DFT results

CH3C(O)CHCHCHCH* + O* → CH2C(O)CHCHCHCH* + OH* on Ir(211); optB88-vdW//rev-vdW-DF2 (remark: not checked against measurements); energy change of the surface reaction, each species adsorbed on its own -0.35 eV
a-InGaZnO4 (low density, 5.53 g/cc), O atom (bonded to 1 In and 2 Ga; 3.08 Å from the defect) at interstitial H (charge +1; as a hydroxyl; nearest metals In at 2.6 Å, In at 2.6 Å, In at 2.7 Å, Ga at 2.8 Å and Ga at 2.8 Å); HSE06 on r2SCAN geometries (remark: such values missed their lab check; a learned potential made the glass; includes a lasting rearrangement of the glass); ¹⁷O quadrupolar coupling constant C_Q 5.79 MHz